{"formula": "CuNaF₂", "sg": "P4/mmm, no. 123", "xc": "r²SCAN", "remark": "doubtful", "D(E) averaged from about 0.2 eV below to about 0.2 eV above E_F [states/eV per atom]": 0.087}
{"formula": "CuNi", "sg": "P-6m2, no. 187", "case": "(0001) in-plane biaxial strain of -2%", "xc": "PBEsol", "remark": "doubtful", "D(E) averaged from about 0.2 eV below to about 0.2 eV above E_F [states/eV per atom]": 1.198, "E_strained − E_unstrained [meV/atom]": 12.26, "direction-averaged in-plane stress σ_ip (positive for tension) [GPa]": -9.223}
{"formula": "MoPBr", "sg": "P-6m2", "xc": "LDA (VWN)", "D(E) averaged from about 0.2 eV below to about 0.2 eV above E_F [states/eV per atom]": 0.867}
{"formula": "CaGaN", "sg": "P4/nmm", "xc": "PBE", "D(E) averaged from about 0.2 eV below to about 0.2 eV above E_F [states/eV per atom]": 0.146}